DFT results

* tetragonal Hf₂VRu (P4/mmm, tetragonal): GGA-PBEsol (remark: not the ground state) density of states within about 0.2 eV of the Fermi level 1.290 states/eV per atom, mean Fermi velocity 3.374 10⁵ m/s, spin polarisation near the Fermi level -9.26 %, shear modulus (Hill average) 74.73 GPa, Young's modulus (Hill average) 195.0 GPa, elastic constant C11 264.6 GPa
* Y2AsSb (P3m1): MACE-MPA-0 (machine-learned potential) shear modulus (Hill average) 40.82 GPa, Young's modulus (Hill average) 101.3 GPa, elastic constant C11 106.3 GPa, elastic constant C12 35.08 GPa, elastic constant C13 45.81 GPa, elastic constant C33 126.2 GPa
* tetragonal SnMn₄Se₂Te₃ (I-4m2, tetragonal): WC net moment 2.0 μB/atom
* tetragonal Ba₂Pt₃CuSn₄ (P-4m2, tetragonal): HSEsol volume 23 Å³/atom
* Ti5Mg2 (C2/m): GGA-PBEsol density of states within about 0.2 eV of the Fermi level 1.285 states/eV per atom
* monoclinic C₃H₆S (P2₁/c, monoclinic), P = 1.5 GPa: rVV10 (remark: doubtful) lattice constant a 9.665 Å, lattice constant b 3.872 Å
* MgTa2O6 (Cmmm): PET-OMat-S (machine-learned potential) (remark: without LO-TO splitting) top optical phonon 856 cm-1
* monoclinic C₂Br₆Zn (P2₁/c, monoclinic), P = 2 GPa: HSE06+D3 theoretical band gap 3.4 eV